Relaxed structures from a DFT study of SiH2Cl2 adsorbed on Si-terminated C54-TiSi2(111) precovered with 10.3 CH3 per nm²

They can include metastable forms and reference structures, such as a clean host or a free molecule. Learned potentials proposed many of the starting structures, and made any amorphous part.

A slab (C14Cl2H44Si49Ti24), relaxed in rev-vdW-DF2 with the first 30 atoms held:
133
Lattice="11.8869 0 0 -3.2621 11.4608 0 0 0 27.5" pbc="T T F"
Si 0.07 2.651 6
Si 6.014 2.651 6
Si 2.945 6.471 6
Si 8.889 6.471 6
Si -0.123 10.292 6
Si 5.82 10.292 6
Si 3.042 1.896 6.934
Si 8.986 1.896 6.934
Si -0.026 5.716 6.934
Si 5.917 5.716 6.934
Si 2.849 9.536 6.934
Si 8.792 9.536 6.934
Ti 5.072 0.384 7.256
Ti 11.016 0.384 7.256
Ti 2.004 4.204 7.256
Ti 7.947 4.204 7.256
Ti -1.065 8.024 7.256
Ti 4.879 8.024 7.256
Ti -0.968 3.448 8.19
Ti 4.975 3.448 8.19
Ti 1.907 7.269 8.19
Ti 7.85 7.269 8.19
Ti -1.162 11.089 8.19
Ti 4.782 11.089 8.19
Si 1.062 1.936 8.512
Si 7.005 1.936 8.512
Si 3.937 5.757 8.512
Si 9.88 5.757 8.512
Si 0.868 9.577 8.512
Si 6.812 9.577 8.512
Si 4.03 1.198 9.444
Si 0.909 5.046 9.428
Si -2.113 8.85 9.405
Si 9.969 1.198 9.453
Si 6.819 5.038 9.482
Si 3.786 8.898 9.49
Si 2.883 3.438 9.647
Si 8.833 3.43 9.719
Si -0.155 7.284 9.681
Si 8.672 11.051 9.654
Si 5.764 7.315 9.757
Si 2.799 11.122 9.855
Si 2.847 6.519 10.53
Si 8.784 6.496 10.46
Si -0.127 10.365 10.515
Si -0.056 2.712 10.682
Si 5.875 2.66 10.715
Si 5.765 10.257 10.714
Ti 1.943 1.111 11.033
Ti 8.012 1.176 11.123
Ti -1.111 5.027 11.067
Ti 7.882 8.777 11.12
Ti 1.809 8.808 11.17
Ti 4.886 4.999 11.256
Ti 10.985 0.416 11.803
Ti 1.854 4.27 11.793
Ti 7.803 4.285 11.9
Ti -1.125 8.019 11.87
Ti 4.844 0.385 11.959
Ti 4.64 8.136 11.958
Si -2.115 10.326 12.024
Si 3.738 2.633 12.154
Si 0.826 6.53 12.325
Si 9.835 2.668 12.383
Si 6.673 6.707 12.358
Si 3.152 6.226 13.05
Si 8.985 6.461 12.964
H 7.582 9.181 13.103
Si 0.038 10.119 13.108
Si 5.245 10.624 13.08
C 8.269 10.068 13.224
H 0.408 4.314 13.316
H 5.013 4.411 13.325
C 6.131 4.364 13.329
Si 2.935 9.867 13.322
Si 6.874 0.793 13.39
H 6.373 3.285 13.413
Si 0.424 1.741 13.484
H 7.619 10.94 13.539
C 4.034 1.955 13.94
H 4.446 0.907 14.009
C 0.834 3.527 13.994
H 5.08 8.054 14.022
H 1.926 3.669 14.12
C 0.067 7.007 14.055
C 5.984 7.387 14.06
H -0.827 7.674 14.071
C 9.412 3.324 14.176
H 8.808 9.852 14.158
H 8.473 3.904 14.263
H 6.426 4.864 14.263
H 3.036 1.852 14.386
H 4.668 2.574 14.587
H 10.205 3.979 14.558
H -0.238 6.087 14.574
H 6.752 7.991 14.554
H 5.687 6.579 14.739
H 0.826 7.523 14.651
H 9.304 2.448 14.834
C 8.911 6.602 14.919
C 5.945 10.667 14.904
H 0.399 3.78 14.975
C 3.194 5.895 14.968
C -0.258 10.115 15.024
H 9.716 0.163 15.098
H 6.646 9.859 15.144
C 6.868 1.383 15.221
H 3.771 4.975 15.165
H 8.909 7.654 15.248
C 2.842 9.364 15.181
H -1.305 9.842 15.226
C 0.575 1.048 15.275
H 6.703 2.466 15.294
H 2.173 5.732 15.343
H 8.003 6.119 15.309
H 9.78 6.116 15.38
H 2.163 8.523 15.357
H -0.085 11.115 15.447
H -2.795 11.428 15.407
H 3.646 6.709 15.548
H 3.835 9.032 15.517
H 0.37 9.405 15.569
H 5.101 10.59 15.599
H 7.809 1.158 15.734
H 6.054 0.887 15.771
H 1.51 1.359 15.768
H -0.246 1.533 15.835
H 2.531 10.194 15.83
H 8.102 4.099 17.04
H 10.564 4.405 17.065
Si 9.369 3.887 17.776
Cl 9.626 1.863 18.061
Cl 9.239 4.838 19.591

A slab (C14Cl2H44Si49Ti24), relaxed in rev-vdW-DF2 with the first 30 atoms held:
133
Lattice="11.8869 0 0 -3.2621 11.4608 0 0 0 27.5" pbc="T T F"
Si 0.07 2.651 6
Si 6.014 2.651 6
Si 2.945 6.471 6
Si 8.889 6.471 6
Si -0.123 10.292 6
Si 5.82 10.292 6
Si 3.042 1.896 6.934
Si 8.986 1.896 6.934
Si -0.026 5.716 6.934
Si 5.917 5.716 6.934
Si 2.849 9.536 6.934
Si 8.792 9.536 6.934
Ti 5.072 0.384 7.256
Ti 11.016 0.384 7.256
Ti 2.004 4.204 7.256
Ti 7.947 4.204 7.256
Ti -1.065 8.024 7.256
Ti 4.879 8.024 7.256
Ti -0.968 3.448 8.19
Ti 4.975 3.448 8.19
Ti 1.907 7.269 8.19
Ti 7.85 7.269 8.19
Ti -1.162 11.089 8.19
Ti 4.782 11.089 8.19
Si 1.062 1.936 8.512
Si 7.005 1.936 8.512
Si 3.937 5.757 8.512
Si 9.88 5.757 8.512
Si 0.868 9.577 8.512
Si 6.812 9.577 8.512
Si 4.024 1.218 9.409
Si 3.769 8.815 9.44
Si 9.944 1.224 9.48
Si 0.949 5.026 9.45
Si 6.935 5.007 9.484
Si -2.169 8.854 9.453
Si 2.937 3.418 9.686
Si 5.79 7.234 9.696
Si -0.161 7.254 9.71
Si 2.697 11.07 9.672
Si 8.657 11.119 9.737
Si 8.936 3.444 9.808
Si 6.008 2.755 10.533
Si -0.235 10.314 10.475
Si 5.684 10.329 10.521
Si 2.804 6.479 10.635
Si -0.013 2.61 10.737
Si 8.755 6.558 10.812
Ti 7.862 1.107 11.02
Ti 2.124 1.133 11.129
Ti -1.047 5.048 11.053
Ti 4.888 4.965 11.134
Ti 1.728 8.79 11.105
Ti 7.68 8.846 11.076
Ti 1.913 4.26 11.79
Ti 4.699 7.98 11.835
Ti -1.155 8.151 11.839
Ti 5.034 0.41 11.866
Ti 10.744 0.376 11.9
Si 3.978 2.713 12.091
Ti 8.077 4.128 12.08
Si 3.715 10.315 12.23
Si -2.361 10.419 12.328
Si 6.719 6.433 12.437
Si 0.639 6.327 12.73
Si 10.733 3.156 12.81
Si 6.099 9.843 13.028
Si 0.022 10.272 12.957
H 1.747 1.629 13.134
Si 6.24 2.55 13.089
Si 9.674 5.973 13.117
Si 8.943 1.747 13.25
C 2.419 2.517 13.297
Si 3.384 5.791 13.267
H 1.757 3.37 13.6
H 2.288 8.134 13.678
H 4.045 8.364 13.732
C 3.227 7.613 13.912
H -1.518 8.475 13.863
H 5.413 0.1 13.995
H 11.236 0.364 13.98
C 3.029 10.869 13.966
C -2.997 11.174 14.023
C 9.653 7.651 14.088
H 8.656 8.1 14.116
H 2.946 2.289 14.238
H 8.163 4.164 14.326
C 6.449 6.584 14.363
H 1.043 0.331 14.488
H 2.72 9.987 14.54
H 3.825 11.387 14.504
C -0.288 3.181 14.553
C 8.909 4.958 14.571
H 5.538 7.154 14.569
H 0.321 2.282 14.7
H 0.345 4.062 14.706
C 0.527 6.546 14.694
H 8.62 10.369 14.722
H 6.306 5.571 14.762
H 4.365 4.101 14.88
H 7.253 7.074 14.917
C -0.009 10.396 14.91
C 5.977 2.441 15.019
C 3.712 4.967 14.979
H 3.277 7.505 15.01
H 0.423 7.602 14.979
C 6.133 9.73 14.962
H 9.701 4.451 15.127
H -0.332 6.006 15.113
H -1.945 7.354 15.106
C 8.964 1.571 15.173
H 4.91 2.26 15.226
H 1.414 6.15 15.203
H 8.408 5.649 15.251
H 6.896 9.005 15.273
H 0.828 9.821 15.333
H -0.941 9.989 15.33
H 0.098 11.438 15.252
H 10.857 3.169 15.359
H 2.757 4.608 15.399
H 5.165 9.386 15.36
H 6.382 10.684 15.436
H 9.977 1.288 15.49
H 6.528 1.622 15.486
H 6.272 3.373 15.523
H 8.289 0.798 15.554
H 8.705 2.513 15.678
H 4.162 5.651 15.713
H 5.567 7.429 17.288
Cl 8.401 7.893 17.668
Cl 6.849 4.923 17.968
Si 6.642 6.955 18.191
H 6.378 7.245 19.619

A slab (C14Cl2H44Si49Ti24), relaxed in rev-vdW-DF2 with the first 30 atoms held:
133
Lattice="11.8869 0 0 -3.2621 11.4608 0 0 0 27.5" pbc="T T F"
Si 0.07 2.651 6
Si 6.014 2.651 6
Si 2.945 6.471 6
Si 8.889 6.471 6
Si -0.123 10.292 6
Si 5.82 10.292 6
Si 3.042 1.896 6.934
Si 8.986 1.896 6.934
Si -0.026 5.716 6.934
Si 5.917 5.716 6.934
Si 2.849 9.536 6.934
Si 8.792 9.536 6.934
Ti 5.072 0.384 7.256
Ti 11.016 0.384 7.256
Ti 2.004 4.204 7.256
Ti 7.947 4.204 7.256
Ti -1.065 8.024 7.256
Ti 4.879 8.024 7.256
Ti -0.968 3.448 8.19
Ti 4.975 3.448 8.19
Ti 1.907 7.269 8.19
Ti 7.85 7.269 8.19
Ti -1.162 11.089 8.19
Ti 4.782 11.089 8.19
Si 1.062 1.936 8.512
Si 7.005 1.936 8.512
Si 3.937 5.757 8.512
Si 9.88 5.757 8.512
Si 0.868 9.577 8.512
Si 6.812 9.577 8.512
Si 0.892 5.003 9.437
Si 6.838 5.044 9.443
Si -2.11 8.862 9.407
Si 4.052 1.18 9.467
Si 9.977 1.215 9.473
Si 3.799 8.879 9.481
Si 2.91 3.413 9.653
Si 8.845 3.43 9.701
Si -0.175 7.246 9.675
Si 5.755 7.308 9.722
Si 8.668 11.059 9.67
Si 2.819 11.103 9.833
Si 2.784 6.479 10.511
Si 8.786 6.509 10.468
Si -0.104 10.39 10.539
Si -0.032 2.679 10.7
Si 5.918 2.74 10.791
Si 5.717 10.281 10.768
Ti 4.796 5.019 11.044
Ti 1.978 1.094 11.053
Ti 7.977 1.262 11.133
Ti -1.165 4.974 11.095
Ti 1.722 8.713 11.059
Ti 7.848 8.79 11.083
Ti 10.988 0.458 11.833
Ti 1.913 4.197 11.787
Ti 7.821 4.352 11.828
Ti -1.096 8.019 11.865
Ti 4.558 8.04 11.902
Ti 5.174 0.359 12.057
Si -2.144 10.307 12.061
Si 3.866 2.6 12.178
Si 6.64 6.658 12.244
Si 0.795 6.412 12.307
Si 9.804 2.678 12.7
Si 9.009 6.44 12.944
Si 4.554 10.786 12.855
Si 3.197 6.093 13.024
H 7.478 9.179 13.045
Si 0.163 10.089 13.047
C 8.148 10.069 13.22
Si 2.722 9.463 13.305
Si 7.136 2.148 13.391
H 0.549 4.141 13.407
H 7.472 10.903 13.549
Si 0.4 1.627 13.621
H 7.046 4.886 13.595
H 2.154 3.426 13.947
H 5.52 4.091 13.886
C 4.15 1.829 13.954
C 1.05 3.362 14.039
C 6.602 3.929 13.969
C 0.097 6.924 14.044
C 5.979 7.342 13.968
H 5.05 7.974 13.963
H 4.709 0.851 14.055
H -0.765 7.633 14.065
H 8.677 9.815 14.152
H 3.145 1.564 14.312
H 6.744 7.955 14.459
C 9.815 3.236 14.591
H -0.247 6.017 14.561
H 5.728 6.501 14.629
H 0.885 7.401 14.633
H 6.13 9.841 14.618
C 5.494 10.728 14.555
H 9.373 0.159 14.73
H 4.617 2.498 14.685
H 10.655 3.922 14.759
H 8.914 3.796 14.87
C 3.244 5.768 14.939
C 8.911 6.632 14.886
H 6.884 3.959 15.032
C -0.172 10.159 14.957
H 0.828 3.67 15.073
H 3.811 4.838 15.109
H -1.242 10.365 15.091
C 7.023 1.498 15.22
H 8.948 7.69 15.195
C 2.756 9.151 15.209
H 6.617 0.484 15.278
H 9.916 2.392 15.29
H 2.224 5.619 15.323
H 7.989 6.187 15.286
C 0.484 0.929 15.413
H 9.76 6.119 15.353
H 4.78 10.653 15.379
H 3.721 6.568 15.521
H 3.756 8.8 15.499
H 0.044 9.208 15.458
H 0.392 10.952 15.469
H 2.041 8.393 15.55
H -3.16 11.372 15.568
H 7.99 1.516 15.738
H 1.507 0.978 15.817
H 6.346 2.159 15.775
H 2.546 10.073 15.772
H -0.128 1.609 16.03
H 3.136 2.856 16.59
Cl 5.373 4.27 17.764
Si 3.44 3.56 17.857
H 2.532 4.699 18.13
Cl 3.28 2.2 19.389

A slab (C14Cl2H44Si49Ti24), relaxed in rev-vdW-DF2 with the first 30 atoms held:
133
Lattice="11.8869 0 0 -3.2621 11.4608 0 0 0 27.5" pbc="T T F"
Si 0.07 2.651 6
Si 6.014 2.651 6
Si 2.945 6.471 6
Si 8.889 6.471 6
Si -0.123 10.292 6
Si 5.82 10.292 6
Si 3.042 1.896 6.934
Si 8.986 1.896 6.934
Si -0.026 5.716 6.934
Si 5.917 5.716 6.934
Si 2.849 9.536 6.934
Si 8.792 9.536 6.934
Ti 5.072 0.384 7.256
Ti 11.016 0.384 7.256
Ti 2.004 4.204 7.256
Ti 7.947 4.204 7.256
Ti -1.065 8.024 7.256
Ti 4.879 8.024 7.256
Ti -0.968 3.448 8.19
Ti 4.975 3.448 8.19
Ti 1.907 7.269 8.19
Ti 7.85 7.269 8.19
Ti -1.162 11.089 8.19
Ti 4.782 11.089 8.19
Si 1.062 1.936 8.512
Si 7.005 1.936 8.512
Si 3.937 5.757 8.512
Si 9.88 5.757 8.512
Si 0.868 9.577 8.512
Si 6.812 9.577 8.512
Si 0.893 5.002 9.437
Si 6.838 5.044 9.443
Si -2.11 8.862 9.407
Si 4.053 1.179 9.468
Si 9.977 1.215 9.472
Si 3.799 8.879 9.481
Si 2.911 3.412 9.656
Si 8.844 3.43 9.7
Si -0.174 7.245 9.674
Si 5.754 7.308 9.723
Si 8.669 11.06 9.67
Si 2.82 11.104 9.835
Si 2.784 6.479 10.512
Si 8.786 6.509 10.468
Si -0.103 10.39 10.538
Si -0.032 2.678 10.7
Si 5.916 2.739 10.794
Si 5.717 10.28 10.767
Ti 4.796 5.019 11.046
Ti 1.98 1.093 11.058
Ti 7.978 1.262 11.131
Ti -1.165 4.974 11.094
Ti 1.722 8.714 11.059
Ti 7.847 8.789 11.082
Ti 10.987 0.457 11.832
Ti 1.913 4.197 11.788
Ti 7.821 4.353 11.828
Ti -1.097 8.018 11.863
Ti 4.558 8.041 11.902
Ti 5.173 0.359 12.061
Si -2.146 10.305 12.058
Si 3.865 2.599 12.189
Si 6.639 6.659 12.244
Si 0.796 6.413 12.305
Si 9.807 2.679 12.698
Si 9.009 6.44 12.943
Si 4.555 10.786 12.855
Si 3.198 6.091 13.026
H 7.476 9.179 13.043
Si 0.157 10.091 13.044
C 8.148 10.069 13.219
Si 2.72 9.466 13.306
Si 7.14 2.151 13.387
H 0.549 4.144 13.405
H 7.476 10.903 13.55
Si 0.414 1.627 13.612
H 7.05 4.888 13.595
H 5.522 4.094 13.884
C 4.149 1.839 13.972
C 1.049 3.366 14.039
H 2.153 3.436 13.956
C 6.603 3.931 13.967
C 0.098 6.925 14.042
C 5.979 7.342 13.968
H 5.05 7.974 13.964
H 4.71 0.862 14.074
H -0.764 7.634 14.063
H 8.677 9.812 14.15
H 3.144 1.574 14.332
H 6.744 7.954 14.459
C 9.82 3.236 14.589
H -0.244 6.018 14.559
H 5.727 6.5 14.628
H 0.887 7.403 14.629
H 6.13 9.837 14.615
C 5.497 10.726 14.553
H 9.379 0.156 14.726
H 4.617 2.513 14.7
H 10.653 3.932 14.75
H 8.914 3.784 14.873
C 3.244 5.777 14.942
C 8.912 6.631 14.886
H 6.885 3.96 15.031
C -0.182 10.145 14.952
H 0.817 3.672 15.071
H 3.811 4.851 15.131
H -1.258 10.318 15.086
C 7.039 1.501 15.214
H 8.948 7.688 15.196
C 2.752 9.161 15.212
H 6.626 0.49 15.277
H 9.937 2.392 15.286
H 2.225 5.627 15.328
H 7.991 6.184 15.286
C 0.503 0.924 15.403
H 9.762 6.118 15.352
H 4.784 10.654 15.378
H 3.717 6.583 15.516
H 3.754 8.817 15.505
H 0.063 9.201 15.452
H 0.357 10.954 15.463
H 2.043 8.399 15.554
H -3.152 11.371 15.557
H 8.01 1.515 15.726
H 1.53 0.959 15.8
H 6.37 2.164 15.775
H 2.535 10.084 15.77
H -0.098 1.61 16.026
H 2.778 3.147 16.798
Cl 5.314 4.141 17.776
Cl 4.25 0.953 17.967
Si 3.663 2.924 17.965
H 3.012 3.224 19.261

A slab (C14Cl2H44Si49Ti24), relaxed in rev-vdW-DF2 with the first 30 atoms held:
133
Lattice="11.8869 0 0 -3.2621 11.4608 0 0 0 27.5" pbc="T T F"
Si 0.07 2.651 6
Si 6.014 2.651 6
Si 2.945 6.471 6
Si 8.889 6.471 6
Si -0.123 10.292 6
Si 5.82 10.292 6
Si 3.042 1.896 6.934
Si 8.986 1.896 6.934
Si -0.026 5.716 6.934
Si 5.917 5.716 6.934
Si 2.849 9.536 6.934
Si 8.792 9.536 6.934
Ti 5.072 0.384 7.256
Ti 11.016 0.384 7.256
Ti 2.004 4.204 7.256
Ti 7.947 4.204 7.256
Ti -1.065 8.024 7.256
Ti 4.879 8.024 7.256
Ti -0.968 3.448 8.19
Ti 4.975 3.448 8.19
Ti 1.907 7.269 8.19
Ti 7.85 7.269 8.19
Ti -1.162 11.089 8.19
Ti 4.782 11.089 8.19
Si 1.062 1.936 8.512
Si 7.005 1.936 8.512
Si 3.937 5.757 8.512
Si 9.88 5.757 8.512
Si 0.868 9.577 8.512
Si 6.812 9.577 8.512
Si 4.005 1.223 9.434
Si 3.796 8.846 9.448
Si 9.949 1.238 9.463
Si 0.973 5.009 9.453
Si 6.856 5.015 9.464
Si -2.185 8.848 9.484
Si 2.944 3.438 9.728
Si -0.19 7.237 9.706
Si 5.79 7.266 9.724
Si 2.716 11.094 9.678
Si 8.652 11.121 9.725
Si 8.917 3.441 9.752
Si 5.894 2.609 10.485
Si -0.214 10.328 10.484
Si 5.746 10.372 10.525
Si 0.032 2.646 10.61
Si 2.814 6.521 10.636
Si 8.692 6.464 10.692
Ti -1.062 5.013 10.999
Ti 2.108 1.153 11.077
Ti 7.976 1.205 11.121
Ti 1.784 8.837 11.099
Ti 4.793 4.88 11.197
Ti 7.748 8.825 11.262
Ti 7.732 4.177 11.802
Ti 4.964 0.402 11.86
Ti 10.845 0.475 11.903
Ti 1.92 4.222 11.88
Ti -1.229 8.072 11.9
Ti 4.704 8.06 11.856
Si 0.746 6.452 12.295
Si -2.265 10.502 12.314
Si 3.733 10.46 12.265
Si 6.543 6.358 12.556
Si -0.526 3.165 12.815
Si 3.542 2.379 12.896
Si 5.903 2.729 12.884
Si 6.054 10.072 13.037
Si 0.054 10.178 12.988
H 7.851 8.344 13.245
Si 9.201 2.228 13.26
Si 9.605 4.702 13.305
Si 3.41 5.886 13.328
C 8.971 8.211 13.295
H 9.106 7.119 13.425
H 2.347 8.365 13.351
C 3.182 7.773 13.777
H 4.092 8.436 13.791
H 11.349 0.521 13.94
H 5.362 0.228 13.987
H 1.694 3.865 14.011
C 3.036 11.071 13.994
C -2.913 11.293 13.988
C 0.159 6.986 14.069
H -0.749 7.618 14.136
C 0.692 3.43 14.247
H 9.22 8.7 14.25
H 1.154 0.446 14.404
H 7.059 0.231 14.478
C 6.582 6.521 14.497
H -0.079 6.063 14.607
H 0.925 7.53 14.626
H 2.799 10.212 14.637
C 6.316 3.005 14.747
H 8.686 10.536 14.729
C 3.375 2.034 14.804
H 0.891 2.497 14.781
H 7.236 3.591 14.841
H 2.555 1.319 14.938
H 0.239 4.143 14.949
H 6.348 5.54 14.924
H 7.552 6.837 14.895
H 5.826 7.229 14.859
H 2.97 7.726 14.857
C 0.051 10.068 14.936
C 6.12 9.893 14.969
H 4.277 1.557 15.208
C 9.193 1.845 15.157
H 5.505 3.565 15.222
C 9.608 5.158 15.181
C 3.599 5.444 15.199
H 6.833 9.1 15.235
H 6.445 2.054 15.282
H 9.73 6.237 15.342
H 0.887 9.447 15.284
H -0.88 9.603 15.295
H 10.198 1.499 15.448
H 3.143 2.898 15.434
H 4.017 4.463 15.419
H 5.137 9.608 15.378
H 0.154 11.05 15.409
H 8.479 1.065 15.45
H 6.441 10.815 15.464
H 8.64 4.874 15.618
H 2.576 5.472 15.621
H 10.395 4.64 15.747
H 4.195 6.192 15.741
H 8.972 2.736 15.756
H 7.559 2.314 17.848
Cl 6.627 5.049 18
Cl 4.701 2.3 18.29
Si 6.568 3.091 18.628
H 6.828 3.064 20.086

A slab (C14Cl2H44Si49Ti24), relaxed in rev-vdW-DF2 with the first 30 atoms held:
133
Lattice="11.8869 0 0 -3.2621 11.4608 0 0 0 27.5" pbc="T T F"
Si 0.07 2.651 6
Si 6.014 2.651 6
Si 2.945 6.471 6
Si 8.889 6.471 6
Si -0.123 10.292 6
Si 5.82 10.292 6
Si 3.042 1.896 6.934
Si 8.986 1.896 6.934
Si -0.026 5.716 6.934
Si 5.917 5.716 6.934
Si 2.849 9.536 6.934
Si 8.792 9.536 6.934
Ti 5.072 0.384 7.256
Ti 11.016 0.384 7.256
Ti 2.004 4.204 7.256
Ti 7.947 4.204 7.256
Ti -1.065 8.024 7.256
Ti 4.879 8.024 7.256
Ti -0.968 3.448 8.19
Ti 4.975 3.448 8.19
Ti 1.907 7.269 8.19
Ti 7.85 7.269 8.19
Ti -1.162 11.089 8.19
Ti 4.782 11.089 8.19
Si 1.062 1.936 8.512
Si 7.005 1.936 8.512
Si 3.937 5.757 8.512
Si 9.88 5.757 8.512
Si 0.868 9.577 8.512
Si 6.812 9.577 8.512
Si 9.952 1.144 9.417
Si 6.903 5.005 9.415
Si -2.131 8.789 9.429
Si 4.006 1.207 9.475
Si 1.004 4.998 9.51
Si 3.794 8.852 9.45
Si 5.746 7.299 9.649
Si 8.846 3.409 9.673
Si 8.641 11.019 9.653
Si 2.955 3.405 9.771
Si -0.113 7.219 9.752
Si 2.76 11.102 9.753
Si -0.273 10.323 10.523
Si 0.032 2.7 10.562
Si 8.847 6.514 10.716
Si 2.781 6.476 10.812
Ti 7.985 1.122 10.948
Si 5.977 2.672 10.868
Ti 4.871 5.009 10.875
Ti 1.903 1.069 11.027
Ti -1.086 4.895 11.025
Ti 7.704 8.769 10.953
Ti 1.74 8.854 11.056
Si 5.782 10.311 11.673
Ti 10.996 0.402 11.837
Ti 4.838 0.458 11.862
Ti 7.929 4.209 11.887
Ti 4.727 7.936 11.892
Ti -1.077 8.001 11.924
Ti 2.065 4.16 12.016
Si 6.783 6.458 12.027
Si -2.24 10.267 12.14
Si 9.87 2.658 12.159
Si 3.509 10.298 12.294
Si 4.554 3.33 12.819
Si 1.408 6.892 12.792
Si 0.172 10.052 13.019
Si 0.402 2.384 13.099
Si 2.951 1.724 13.273
Si -0.715 5.893 13.413
H 7.578 2.936 13.588
H 8.619 5.47 13.647
H 4.809 6.586 13.565
C 7.544 5.733 13.699
H -2.185 8.264 13.677
H 5.546 0.675 13.814
C 8.678 2.899 13.756
C 3.159 11.42 13.849
H 7.715 8.43 13.915
Si 6.954 10.796 13.99
H 7.293 0.581 14.075
H 8.823 1.88 14.126
H 4.569 8.357 14.113
H 6.997 4.946 14.218
C -1.678 7.422 14.199
H 7.496 6.614 14.35
C 4.472 7.278 14.377
C 5.281 3.526 14.609
H 8.949 3.599 14.558
H 9.387 6.923 14.722
C 7.489 9.136 14.72
H 2.938 10.794 14.727
H 6.239 3.021 14.788
H 5.378 4.585 14.879
Si 2.69 6.877 14.86
C 0.211 9.88 14.928
C 0.046 2.051 14.986
H 2.639 4.346 14.989
H -1.038 7.864 14.966
H 0.536 8.858 15.147
H 0.17 0.973 15.162
C 2.94 1.434 15.169
H 10.881 2.305 15.173
H 0.219 4.365 15.195
C -0.52 5.16 15.158
H 5.184 7.099 15.2
H 4.569 3.094 15.316
H 8.404 9.29 15.316
H 6.732 8.702 15.391
H -0.792 10.023 15.357
H 0.907 10.568 15.42
H 2.226 0.657 15.457
H 3.94 1.11 15.487
H 10.399 4.762 15.506
C 6.019 11.353 15.587
H 8.869 0.904 15.672
H 2.689 2.349 15.719
H 0.667 2.599 15.705
C 2.699 5.182 15.701
H 5.212 10.631 15.803
H -0.23 5.959 15.856
H 2.599 9.091 16.136
H 3.626 5.074 16.287
H 1.854 5.101 16.399
C 2.432 8.028 16.352
H 6.766 11.234 16.392
H 1.454 7.924 16.843
H 3.202 7.707 17.077
Cl 8.267 6.714 17.539
H -0.869 7.604 17.516
Cl -2.56 9.895 17.999
Si -2.109 7.906 18.269
H -1.984 7.653 19.723

A slab (C14H42Si48Ti24), relaxed in rev-vdW-DF2 with the first 30 atoms held:
128
Lattice="11.8869 0 0 -3.2621 11.4608 0 0 0 27.5" pbc="T T F"
Si 0.07 2.651 6
Si 6.014 2.651 6
Si 2.945 6.471 6
Si 8.889 6.471 6
Si -0.123 10.292 6
Si 5.82 10.292 6
Si 3.042 1.896 6.934
Si 8.986 1.896 6.934
Si -0.026 5.716 6.934
Si 5.917 5.716 6.934
Si 2.849 9.536 6.934
Si 8.792 9.536 6.934
Ti 5.072 0.384 7.256
Ti 11.016 0.384 7.256
Ti 2.004 4.204 7.256
Ti 7.947 4.204 7.256
Ti -1.065 8.024 7.256
Ti 4.879 8.024 7.256
Ti -0.968 3.448 8.19
Ti 4.975 3.448 8.19
Ti 1.907 7.269 8.19
Ti 7.85 7.269 8.19
Ti -1.162 11.089 8.19
Ti 4.782 11.089 8.19
Si 1.062 1.936 8.512
Si 7.005 1.936 8.512
Si 3.937 5.757 8.512
Si 9.88 5.757 8.512
Si 0.868 9.577 8.512
Si 6.812 9.577 8.512
Si 4.029 1.198 9.443
Si 0.906 5.048 9.425
Si -2.114 8.851 9.406
Si 9.972 1.2 9.456
Si 6.819 5.039 9.481
Si 3.787 8.897 9.49
Si 2.882 3.438 9.642
Si 8.833 3.43 9.719
Si -0.157 7.284 9.683
Si 8.671 11.053 9.655
Si 5.764 7.315 9.757
Si 2.801 11.121 9.852
Si 2.846 6.517 10.528
Si 8.785 6.497 10.461
Si -0.128 10.365 10.514
Si -0.054 2.712 10.687
Si 5.874 2.66 10.712
Si 5.766 10.257 10.718
Ti 1.942 1.108 11.033
Ti 8.013 1.174 11.126
Ti -1.115 5.024 11.068
Ti 7.882 8.776 11.125
Ti 1.805 8.805 11.166
Ti 4.887 4.998 11.255
Ti 10.991 0.418 11.81
Ti 1.862 4.277 11.78
Ti 7.802 4.284 11.9
Ti -1.123 8.023 11.873
Ti 4.848 0.393 11.951
Ti 4.635 8.132 11.958
Si -2.118 10.322 12.028
Si 3.734 2.635 12.149
Si 0.82 6.521 12.316
Si 9.828 2.667 12.406
Si 6.673 6.708 12.357
Si 3.148 6.226 13.048
Si 8.985 6.456 12.965
H 7.599 9.169 13.123
Si 0.053 10.121 13.095
Si 5.231 10.605 13.081
C 8.269 10.068 13.238
H 0.404 4.281 13.287
H 5.01 4.412 13.325
C 6.127 4.356 13.326
Si 2.917 9.863 13.319
Si 6.873 0.787 13.39
H 6.361 3.276 13.41
Si 0.345 1.741 13.534
H 7.599 10.929 13.542
C 4.015 1.949 13.937
H 4.449 0.91 14
C 0.851 3.516 13.978
H 1.953 3.631 14.034
C 0.065 6.998 14.044
H 5.078 8.05 14.021
C 5.977 7.378 14.06
H -0.827 7.67 14.058
C 9.41 3.328 14.2
H 8.817 9.868 14.172
H 8.477 3.917 14.283
H 6.429 4.855 14.258
H 3.015 1.822 14.376
H 4.634 2.574 14.594
H 10.206 3.977 14.589
H -0.246 6.081 14.562
H 0.829 7.51 14.638
H 6.746 7.974 14.561
H 5.673 6.565 14.73
H 9.291 2.46 14.865
C 8.915 6.598 14.919
C 5.914 10.627 14.91
H 0.48 3.823 14.969
C 3.178 5.892 14.965
C -0.224 10.206 15.011
H 9.651 0.134 15.128
H 6.637 9.837 15.141
C 6.865 1.381 15.221
H 3.762 4.978 15.165
H 8.933 7.651 15.245
C 2.796 9.371 15.18
H -1.232 10.613 15.165
H 6.727 2.468 15.29
H 2.155 5.718 15.329
H 7.999 6.131 15.31
C 0.414 1.097 15.351
H 9.771 6.094 15.385
H 1.985 8.665 15.389
H 0.168 0.042 15.52
H 3.731 8.882 15.488
H -0.178 9.229 15.51
H 0.481 10.883 15.512
H 3.615 6.711 15.552
H 5.062 10.505 15.59
H 7.796 1.134 15.742
H 6.034 0.909 15.765
H 1.386 1.308 15.824
H 2.648 10.243 15.833
H -0.337 1.7 15.894
